Simulation summary

At the hybrid DFT (HSE06) level, Mn2OF3 [Cmcm] shows a calculated band gap of 1.51 eV.
At the DFT (r2SCAN) level, HfCoNiPt [Pmmm] shows a reflectivity for light of wavelength 450 nm of 59 %, a reflectivity for light of wavelength 550 nm of 60 %, a reflectivity for light of wavelength 633 nm of 59 % and a reflectivity for light of wavelength 650 nm of 58 %.
According to r²SCAN+rVV10, C$_{11}$H$_{11}$NO$_{5}$Zn [P-1] has a m$_{h}$* along [101] of 4.3 m₀.
At the DFT (r2SCAN) level, NbRh$_{5}$Pt$_{6}$ [Immm] shows a density of states at the Fermi level with spin-orbit coupling of 1.22 per eV per atom and an E$_{coh}$ with spin-orbit coupling of 5.55 eV per atom.
At the r²SCAN+rVV10 level, C$_{9}$H$_{6}$BrNO [P2$_{1}$/c] shows an E$_{f}$ of 0.01 eV per atom.
According to DFT (r2SCAN), Sr$_{2}$EuAmO$_{6}$ [P2$_{1}$/c] has an electric field gradient (EFG) V$_{zz}$ at strontium nuclei of -5.49 ×10²¹ V/m², a η of the EFG at Sr of 0.43, a modulus of the strontium nuclear quadrupole coupling e²Qq/h of 40.5 MHz and a highest Sr NQR frequency of 6.65 MHz.
At the DFT (r2SCAN) level, HfZr$_{2}$Sn$_{4}$Sb$_{2}$ [C2] shows an electric field gradient (EFG) V$_{zz}$ at hafnium nuclei of -2.34 ×10²¹ V/m², a η of the EFG at Hf of 0.12, a modulus of the hafnium nuclear quadrupole coupling e²Qq/h of 190 MHz, a highest Hf NQR frequency of 40.7 MHz, an electric field gradient (EFG) V$_{zz}$ at zirconium nuclei of -2.10 ×10²¹ V/m² and a η of the EFG at Zr of 0.24.
At the r²SCAN + SOC level, Ba9Ge4O [I4/m] shows a valence-band spin-splitting energy of 0.00 meV, a spin-splitting parameter α of the valence band of 0.00 eV Å, an energy separation of the spin-split conduction bands of 0.00 meV and a CB spin-splitting coefficient α of 0.00 eV Å.
According to DFT (r2SCAN), Y2MnSi2 [C2/m] has a V/N of 20.2 Å³ per atom.
At the hybrid DFT (HSE06) level, K2CrF8 [C2/m] shows a size of the largest magnetic moment inside any chromium atomic sphere of 0.84 μ_B and a size of the largest magnetic moment inside any fluorine atomic sphere of 0.48 μ_B.
At the DFT (r2SCAN) level, CuFeCr4Se4S4 [F-43m] shows a pressure coefficient of the band gap dE_g/dP of -27.1 meV/GPa, a calculated hydrostatic deformation potential of the gap (dE_g/dlnV) of 2.25 eV, a calculated volume deformation potential of the minimum direct band gap of 0.86 eV, a d ln μ/d ln V of the magnetic moment μ of 0.52 and a bulk modulus of elasticity of 82.8 GPa.
According to DFT (r2SCAN), SrCaY2S4 [P2/m, monoclinic] has an electric field gradient (EFG) V$_{zz}$ at strontium nuclei of -1.17 ×10²¹ V/m², a η of the EFG at Sr of 0.67, a modulus of the strontium nuclear quadrupole coupling e²Qq/h of 8.60 MHz, a highest Sr NQR frequency of 1.38 MHz, an electric field gradient (EFG) V$_{zz}$ at calcium nuclei of -0.42 ×10²¹ V/m² and a η of the EFG at Ca of 0.52.
According to r²SCAN+rVV10, Tl$_{3}$La$_{3}$ZrS$_{8}$ [R-3m] has an E$_{f}$ of -1.73 eV per atom.
According to DFT (r2SCAN), Pd$_{3}$PtGe$_{2}$ [Ibam] has a NN Pd–Ge separation of 2.40 Å and a NN Pt–Ge separation of 2.52 Å.
At the r²SCAN shifted to the HSE06 gap level, Ca$_{2}$Al$_{2}$SiO$_{7}$ [P2$_{1}$] shows a direct absorption edge (α = 1 μm⁻¹) of 6.53 eV, a calculated E$_{onset}$ − E$_{g}$ of 0.41 eV, a direct absorption edge (α = 10 μm⁻¹) of 7.42 eV, a 589 nm absorption coefficient due to k-conserving transitions of 0.00 per μm and an ideal solar cell efficiency for a 0.5 μm thick absorber with direct absorption only of 0.0 %.
According to DFT (r2SCAN), Sc$_{3}$PdO [I4/mcm] has a density of 5.22 g/cm3.